When the reaction AlI* → Al* + I* on Al/Co-terminated CoAl(110) precovered with 6.6 O per nm² (0.91 nm² cell) is calculated with r2SCAN+rVV10//rev-vdW-DF2 (remark: the same calculation in rev-vdW-DF2 missed its lab check on clean surfaces' barriers; the energy of spin polarization is rev-vdW-DF2's; the slab's lower magnetic state isn't used), the barrier height from the adsorbed reactant to the transition state is 0.89 eV and the reverse activation barrier from the separately adsorbed products is 0.51 eV. When an O atom (bonded to 2 Ga and 1 Zn; 3.03 Å from the defect) at an O vacancy with one H 2.2 Å away (charge -1; as H on metal; the missing O was bonded to 1 In, 1 Ga and 1 Zn; the metals nearest to the vacant site are In at 1.6 Å, Ga at 1.7 Å, Zn at 2.5 Å, Zn at 2.7 Å and Ga at 3.7 Å) in amorphous InGaZnO4 is calculated with r2SCAN (remark: not checked against measurements; a learned potential made the glass; metals trap two of the electrons, and in HSE06 such forms are almost never as stable as charge +1; without the cell's charged background, about 0.2 eV higher per unit of positive charge; with the core hole its sign may differ), the initial-state chemical shift of the O 1s binding energy from its mean in the defect-free film is -0.09 eV and the initial-state chemical shift of the O 1s XPS binding energy from the same atom's defect-free value is -0.08 eV. When the SiH3CH3/CoSi(100) adsorption system (Co/Si-terminated, 6.8 CH3/nm² preadsorbed) (surface cell area 1.17 nm²) is calculated with rev-vdW-DF2, the smallest bond length between Si of the adsorbate and Co of the surface is 2.25 Å, the minimum Si-Si bond length between adsorbate and surface is 2.52 Å, the smallest bond length between H of the adsorbate and Co of the surface is 1.52 Å, the smallest bond length between H of the adsorbate and Si of the surface is 1.77 Å, the C-H bond length of the adsorbed species is 1.10 Å and the C-Si bond length of the adsorbed species is 1.88 Å. We ran optB88-vdW//rev-vdW-DF2 on Si2H6* → SiH3SiH2* + H* on Ir(111) with 2.5 Me-amd per nm² (1.61 nm² cell, Me-amd: N,N'-dimethylacetamidinate) (remark: the same calculation in rev-vdW-DF2 missed its lab check on clean surfaces' barriers; the saddle is mainly another motion than the bond's breaking; further bonds break past the saddle) and found that its transition-state energy relative to the gas-phase reactant is -0.26 eV. When a Rh_i center in monoclinic HfO2 (P2_1/c) (charge 0, spin 1/2, about C1 symmetry, nucleus: O with 3 Hf at 2.09 to 2.23 Å and 1 Rh at 2.11 Å, 2.11 Å from the atom with the most spin) is calculated with PBEsol on HSE06 geometries (remark: this charge is never the stable one), the ¹⁷O Fermi contact term is -20.1 MHz, the ¹⁷O anisotropic HFCC A_aniso (A∥ = A_iso + 2A_aniso) is -10.6 MHz, the C_Q(¹⁷O) is -3.16 MHz and the integrated spin magnetization in the atom's Voronoi volume is 0.064 electrons. When Ti on Al's site next to Y on Al's site in wurtzite AlN (P63mc) (charge -1, spin 1, about Cs symmetry, nucleus: Al with 4 N at 1.81 to 1.92 Å, 3.32 Å from the atom with the most spin, mean of 2 alike) is calculated with DD-PBE0 on HSE06 geometries (remark: the isotropic part lacks core polarization), the isotropic ²⁷Al HFCC is 8.97 MHz and the ²⁷Al anisotropic hyperfine constant b (A∥ = a + 2b) is 0.64 MHz. We ran PBE0-D3(BJ)//ωB97X-D3(BJ) on the gas-phase dissociative ionization e⁻ + HfMe(NMe2)2 → HfMe(NMe2) + NMe2⁺ (rearranged) + 2 e⁻ (remark: not checked against measurements; the spin-orbit correction may lower a closed shell slightly too much) and found that its thermochemical threshold E_th(0 K) is 9.79 eV. When a vanadium dopant on an yttrium site in bixbyite Y2O3 (at the Y site with 6 O neighbors (average distance 2.28 Å), spin moment 1 μB in the +1 charge state and 2 μB in the 0 charge state) is calculated with HSE06 (remark: such values missed their lab check), the emission linewidth at 0 K for electron capture by the +1 charge state is 0.66 eV.